When Ti8C5 (R-3m) (biaxially strained by -2.25% in the (0001) plane) is calculated with DFT (LDA), the density of states within about 0.4 eV of the Fermi level is 0.515 states/eV per atom.